Simulation summary

When a sheet of orthorhombic AgCoCl₃ (No. 36) (2L) is calculated with PBEsol (remark: not the ground state), the total magnetic moment per atom is 0.60 Bohr magnetons per atom.
We ran HSE06 on CuAuInAlTe4 (C2) and found that its calculated band gap Eg is 0.79 eV.
We ran r2SCAN on monoclinic AuCu₆In₂ (No. 12) and found that its density of states N(E) averaged over approximately EF ± 0.4 eV is 0.285 states/eV per atom.
We ran MS-PBEl on orthorhombic CaAg₂Sn₂ (No. 69) and found that its density of states N(E) averaged over approximately EF ± 0.4 eV is 0.374 states/eV per atom.
We ran MACE-MPA-0 (machine-learned potential) on tetragonal PdNiSn₄ (No. 123) and found that its bulk modulus is 76 GPa.
We ran OFR2 on neutral antisite Rh on the Ru sublattice in tetragonal RuRh₂Al₃ (No. 123) (calculated in a cell of 24 atoms) and found that its density of states N(E) averaged over approximately EF ± 0.4 eV is 0.238 states/eV per atom.
When monoclinic Sn₆InGe₂₃C₆ (No. 8) is calculated with r2SCAN, the density of states N(E) averaged over approximately EF ± 0.4 eV is 0.112 states/eV per atom.
When the (110) surface plane of tetragonal lithium oxide (No. 136) (thickness t = 12.1 Å) is calculated with r2SCAN, the E_surf is 0.75 J m-2.